Computed values

We ran PBE on ordered CuIn<sub>0.5</sub>Al<sub>0.5</sub>O<sub>2</sub> [P-3m1] (-1.5% uniaxial strain along [0001], other dimensions held) and found that its average nearest-neighbor distance is 1.901 Å, its shortest In–neighbor distance in the first coordination shell is 2.144 Å and its first-shell In bond distance (max.) is 2.144 Å.
We ran GLLB-SC on ordered Hg<sub>0.25</sub>Zn<sub>0.75</sub>S<sub>0.5</sub>Se<sub>0.5</sub> [Amm2] and found that its calculated bandgap is 1.7 eV.
When GaInS<sub>3</sub> [R-3] (+1.5% uniaxial strain along [0001]) is calculated with PBE, the E(ε) − E(0) is 1.469 meV atom⁻¹ and the uniaxial stress (+ tensile, − compressive) is 1.519 GPa.
When Al<sub>2</sub>Ga<sub>4</sub>SbPAs<sub>4</sub> [C2] (+2% biaxial strain in the (001) plane) is calculated with PBEsol, the first-shell Ga bond distance (max.) is 2.600 Å and the lattice strain perpendicular to the (001) planes is -1.913 %.
We ran RPBE on TaIrO4 [Cmmm] (remark: doubtful: it includes the strain energy of another functional's geometry) and found that its formation energy from the elements is -1.6 eV/atom.
When rutile GeO2 [P42/mnm] (+6.75% shear strain between [100] and [001]) is calculated with PBEsol, the E(ε) − E(0) is 19.05 meV atom⁻¹ and the shear stress component is 9.492 GPa.
We ran PBEsol on Na2Zn2CSe [P4mm] (remark: doubtful) and found that its ε<sub>s</sub> is 23.
When Ge<sub>2</sub>SbAlTe<sub>5</sub> [P3m1] is calculated with PET-OMat-S (machine-learned potential) (remark: doubtful: it includes the strain energy of another functional's geometry), the formation energy from the elements is -0.2 eV/atom.
We ran PET-MAD-S 1.6 (machine-learned potential) on GaNi<sub>2</sub>Sb [Pmn2<sub>1</sub>] and found that its V/N is 15 A^3/atom.
We ran PBEsol on TaSbO<sub>5</sub> [Cmmm] (remark: doubtful) and found that its directional harmonic mean hole mass ⟨1/m<sub>h</sub>*⟩⁻¹ is 1.396 m_0.
When ordered Cd<sub>0.6</sub>Zn<sub>0.4</sub>S<sub>0.6</sub>Se<sub>0.4</sub> [Cm] (+1.5% uniaxial strain along [001]) is calculated with Stillinger-Weber (force field), the E(ε) − E(0) is 1.678 meV atom⁻¹ and the uniaxial stress (+ tensile, − compressive) is 1.496 GPa.
When zirconium(IV) silicate (ZrSiO<sub>4</sub>) [Cmmm] is calculated with GW (G0W0@PBE), the calculated minimum direct energy gap is 3.128 eV.
When a 2D slab of ordered MoZrSe<sub>1.5</sub>Te<sub>2.5</sub> is calculated with PBEsol (remark: doubtful), the work function is 4.7 eV.
We ran rigid-ion Morse (force field) on ordered Mg<sub>0.5</sub>Zn<sub>0.5</sub>O [P3m1] (+1% biaxial strain in the (11-20) plane) and found that its V/N is 12 A^3/atom.
As measured, unstrained HgS (cinnabar, P3121) has a longitudinal speed of sound of 2.4 km/s and a transverse speed of sound of 1.27 km/s. As measured, unstrained HgS (phase not stated) has a Debye temperature of 152 K (calorimetric, extrapolated to 0 K). We ran PET-OMat-S (machine-learned potential) on β-mercury(II) sulfide (on the lattice of CdS) and found that its longitudinal wave velocity of the polycrystalline aggregate is 3.323 km s⁻¹, its transverse elastic wave velocity in the polycrystal is 1.543 km s⁻¹ and its θ<sub>D</sub> from elastic constants is 174.3 K.
We ran PBEsol on W<sub>6</sub>TaTi [Pmmm] (+0.8% biaxial strain in the (001) plane) and found that its V/N is 16 A^3/atom.